YBa (P-3m1) by HSE03+SOC (remark: doubtful) => mean Fermi velocity 2.028 10⁵ m/s
AlIn5P6 (P3m1), on the lattice of In5AlAs6 by r²SCAN => mean distance to the nearest neighbour 2.588 Å, mean distance from the P site to its 4 nearest neighbours 2.615 Å
NiFe2Mn2 (I4mm), -0.5% uniaxial strain along [001] by GGA-PBEsol (remark: doubtful; without LO-TO splitting) => top optical phonon 316 cm-1
PdPt2Fe (P4/mmm) by r²SCAN+rVV10 (remark: not the ground state) => volume 14.3 Å³/atom